DFT results

* Cd2SiO4 (Pbam), (010) surface, 4.9 Å film: LDA surface energy σ 1.5 J/m²
* Pt4Se7Te, Bi on the Se site (site 4 of 7) in a sheet, 1 out of 14: PBEsol (remark: doubtful) vacuum work function 5.0 eV
* InGaBAs3 (P3m1), neutral Ga-on-In antisite, 24-atom cell, from the pure elements: PBE ΔEf -0.6 eV
* intermetallic MgPb3 (P-6m2): PBE theoretical Eg 0.0 eV
* ZrSnS2Se2 (P2/m): LDA (remark: doubtful) DOS within ~0.2 eV of EF 0.193 states/eV per atom
* GaS, sheet: LDA electron affinity (EA) 3.7 eV
* AgSO3F (C2/m), ultrathin sheet, 1-layer: SevenNet-l3i5+D3(BJ) (machine-learned potential) ΔHf -1.2 eV per atom
* tin germanide (Sn5Ge11) (Pmm2), Ga on the Sn site (site 1 of 3), 1 out of 10: PBEsol substitution energy 0.0 eV